Computed values

## amorphous In-Ga oxide (In:Ga = 1:5), Ga atom (bonded to 5 O; 2.98 Å from the defect) at an O vacancy (charge +2; the missing O was bonded to 3 Ga; nearest metals Ga at 2.0 Å, Ga at 2.0 Å, Ga at 2.3 Å, Ga at 2.8 Å and Ga at 3.0 Å)
r²SCAN results
remark: such values missed their lab check; a learned potential made the glass
⁷¹Ga quadrupole coupling constant (C_Q): -13.0 MHz
asymmetry parameter η of the electric field gradient tensor: 0.43

## amorphous In-Ga oxide (In:Ga = 1:2), Ga atom (bonded to 4 O; 3.87 Å from the defect) at interstitial H (charge -1; as a hydroxyl; nearest metals Ga at 2.3 Å, Ga at 2.4 Å, Ga at 2.6 Å, Ga at 3.0 Å and In at 3.3 Å)
r²SCAN results
remark: such values missed their lab check; a learned potential made the glass; metals trap two of the electrons, and in HSE06 such forms are almost never as stable as charge +1
⁷¹Ga quadrupole coupling constant (C_Q): 9.2 MHz
asymmetry parameter η of the electric field gradient tensor: 0.41

## amorphous Ga-Zn mixed oxide with a molar Ga-to-Zn ratio of 1:1, Ga atom (bonded to 5 O; 3.98 Å from the defect) at an O vacancy holding two H (charge +2; as one H on metal and a hydroxyl; the missing O was bonded to 2 Ga and 1 Zn; nearest metals Ga at 1.7 Å, Ga at 1.9 Å, Zn at 2.3 Å, Zn at 2.7 Å and Ga at 3.4 Å)
HSE06 on r²SCAN geometries results
remark: such values missed their lab check; a learned potential made the glass
⁷¹Ga quadrupole coupling constant (C_Q): -23.1 MHz

## amorphous Ga-Zn mixed oxide with a molar Ga-to-Zn ratio of 5:1, Ga atom (bonded to 4 O at 1.80 to 1.94 Å), sample 8, generated by quenching, no defect introduced
r²SCAN results
remark: such values missed their lab check; a learned potential made the glass
⁷¹Ga quadrupole coupling constant (C_Q): 17.7 MHz
asymmetry parameter η of the electric field gradient tensor: 0.72

## amorphous 2:3:1 indium-gallium-zinc oxide, Ga atom (bonded to 4 O; 3.85 Å from the defect) at an O vacancy with one H 2.5 Å away (charge -1; as H on metal; the missing O was bonded to 2 Ga and 1 Zn; the metals nearest to the vacant site are Ga at 1.4 Å, Zn at 1.6 Å, Ga at 2.9 Å, Ga at 3.4 Å and Zn at 3.4 Å)
HSE06 on r²SCAN geometries results
remark: such values missed their lab check; a learned potential made the glass; metals trap two of the electrons, and in HSE06 such forms are almost never as stable as charge +1
⁷¹Ga quadrupole coupling constant (C_Q): 19.5 MHz

## amorphous Ga-Zn mixed oxide with a molar Ga-to-Zn ratio of 2:1, Ga atom (bonded to 4 O; to 5 O without the defect; 2.85 Å from the defect) at an O vacancy holding one H (charge -1; as H on metal; the missing O was bonded to 3 Ga; nearest metals Ga at 1.2 Å, Ga at 1.8 Å, Ga at 2.8 Å, Ga at 2.9 Å and Zn at 3.5 Å)
HSE06 on r²SCAN geometries results
remark: such values missed their lab check; a learned potential made the glass; metals trap two of the electrons
⁷¹Ga quadrupole coupling constant (C_Q): 19.3 MHz

## amorphous-phase Ga2O3, Ga atom (bonded to 4 O at 1.85 to 1.87 Å), sample 8, generated by quenching, no defect introduced
r²SCAN results
remark: such values missed their lab check; a learned potential made the glass
⁷¹Ga quadrupole coupling constant (C_Q): 12.6 MHz
asymmetry parameter η of the electric field gradient tensor: 0.84

## amorphous 1:4:1 indium-gallium-zinc oxide, Ga atom (bonded to 4 O at 1.83 to 1.87 Å), sample 4, generated by quenching, no defect introduced
HSE06 on r²SCAN geometries results
remark: such values missed their lab check; a learned potential made the glass
⁷¹Ga quadrupole coupling constant (C_Q): -10.6 MHz

## amorphous 1:3:2 indium-gallium-zinc oxide, Ga atom (bonded to 4 O at 1.83 to 1.94 Å), sample 6, generated by quenching, no defect introduced
HSE06 on r²SCAN geometries results
remark: such values missed their lab check; a learned potential made the glass
⁷¹Ga quadrupole coupling constant (C_Q): 22.5 MHz

## amorphous In-Ga-Zn oxide (In:Ga:Zn = 1:2:1), Ga atom (bonded to 5 O; 3.39 Å from the defect) at an O vacancy holding one H (charge -1; as H on metal; the missing O was bonded to 1 In and 2 Ga; nearest metals Ga at 1.7 Å, Ga at 2.1 Å, Ga at 2.5 Å, In at 3.2 Å and In at 3.4 Å)
HSE06 on r²SCAN geometries results
remark: such values missed their lab check; a learned potential made the glass; metals trap two of the electrons, and in HSE06 such forms are almost never as stable as charge +1; includes a lasting rearrangement of the glass
⁷¹Ga quadrupole coupling constant (C_Q): -17.5 MHz

## amorphous In-Ga mixed oxide with a molar In-to-Ga ratio of 2:1, Ga atom (bonded to 5 O; 3.95 Å from the defect) at an O vacancy holding one H (charge +1; as H on metal; the missing O was bonded to 4 In; nearest metals In at 2.2 Å, In at 2.2 Å, In at 2.4 Å, In at 2.6 Å and In at 3.6 Å)
LAK on r²SCAN geometries results
remark: such values missed their lab check; a learned potential made the glass
⁷¹Ga quadrupole coupling constant (C_Q): -28.2 MHz

## amorphous In-Ga-Zn oxide (In:Ga:Zn = 3:2:1), Ga atom (bonded to 4 O; 3.26 Å from the defect) at an O vacancy holding one H (charge +1; as H on metal; the missing O was bonded to 2 In, 1 Ga and 1 Zn; nearest metals Ga at 1.8 Å, Zn at 2.1 Å, In at 2.2 Å, In at 2.5 Å and In at 3.4 Å)
HSE06 on r²SCAN geometries results
remark: such values missed their lab check; a learned potential made the glass
⁷¹Ga quadrupole coupling constant (C_Q): 9.5 MHz

## amorphous In-Ga-Zn oxide (In:Ga:Zn = 1:3:6), Ga atom (bonded to 4 O; 3.58 Å from the defect) at interstitial H (charge +1; as a hydroxyl; nearest metals Zn at 2.4 Å, Zn at 2.4 Å, Zn at 2.6 Å, Ga at 2.8 Å and Zn at 2.8 Å)
r²SCAN results
remark: such values missed their lab check; a learned potential made the glass; includes a lasting rearrangement of the glass
⁷¹Ga quadrupole coupling constant (C_Q): 27.4 MHz
asymmetry parameter η of the electric field gradient tensor: 0.23

## amorphous InGaZnO4 of low density (5.53 g/cm³), Ga atom (bonded to 4 O; 3.70 Å from the defect) at an O vacancy with one H 2.7 Å away (charge -1; as H on metal; the missing O was bonded to 2 In and 1 Zn; the metals nearest to the vacant site are Zn at 1.7 Å, In at 1.7 Å, In at 2.3 Å, Zn at 3.2 Å and In at 3.3 Å)
r²SCAN results
remark: such values missed their lab check; a learned potential made the glass; metals trap two of the electrons, and in HSE06 such forms are almost never as stable as charge +1
⁷¹Ga quadrupole coupling constant (C_Q): -17.6 MHz
asymmetry parameter η of the electric field gradient tensor: 0.87